Formula & Space group & System & observed & Method & Result \\
\hline
alpha-UO$_3$ & P-3m1 & - & density 8.34 g/cm³ (α, hexagonal, X-ray) & r²SCAN & theoretical density 9.29 g/cc; cohesive energy of the solid 6.67 eV/atom \\
tetragonal Hf$_2$Ba$_2$O$_5$Cl$_2$ & I4/mmm & - & - & HSE06 & calculated E$_g$ (direct) 5.77 eV \\
YAgGe & P63mc & - & - & r²SCAN & magnetic moment per atom 0.00 μ_B/atom \\
calcite CaCO$_3$ & R-3c & - & formation enthalpy -1207 kJ/mol, or -2.502 eV/atom (marble (calcite), 298 K) & r²SCAN & formation energy per atom -2.43 eV/atom \\
orthorhombic Ru$_4$PrSi$_2$ & Cmmm & without spin polarization & - & GGA-PBE & cell volume per atom 19.3 Å3/atom \\
tetragonal InNaF$_4$ & I4$_1$/amd & - & - & r²SCAN & calculated band gap E$_g$ 4.50 eV \\
orthorhombic Ba(OH)F·H$_2$O & Pmc2$_1$ & - & - & r2SCAN+rVV10 & cell volume per atom 10.8 Å3/atom \\
cubic AlNiZrLi & F-43m & - & - & GGA-PBE & cell volume per atom 14.6 Å3/atom \\
orthorhombic OsNi$_2$W$_2$Si & Cmcm & - & - & r²SCAN & modulus of elasticity in shear 144 GPa; Young's modulus E 374 GPa \\
NaTlZn2F6 & P4/mmm & - & - & r2SCAN+rVV10 & formation energy per atom -2.55 eV/atom \\
trigonal SnY$_2$I$_2$ & P-3m1 & without spin polarization & - & r²SCAN & cell volume per atom 36.8 Å3/atom \\
ZnCN2 & R-3m & - & - & HSE06 & calculated E$_g$ (direct) 4.72 eV; theoretical density 4.07 g/cc; formation energy ΔE$_{cp}$ relative to the most competing phases 83 meV atom⁻¹ \\
tetragonal TiFeCs$_2$O$_4$ & I-4 & - & - & GGA-PBE & theoretical density 4.67 g/cc; cohesive energy of the solid 5.01 eV/atom \\
tetragonal Ti$_4$MnN$_5$ & I4/mmm & - & - & r²SCAN & formation energy per atom -1.66 eV/atom \\
monoclinic VRuO$_2$F$_6$ & P2$_1$ & transition: Néel & - & r2SCAN linear response, mean field & molecular-field Néel point from a linear-response calculation 593 K \\
hexagonal Hg$_2$NaO$_2$I & P6$_2$22 & - & - & GGA-PBE & calculated band gap E$_g$ 1.43 eV \\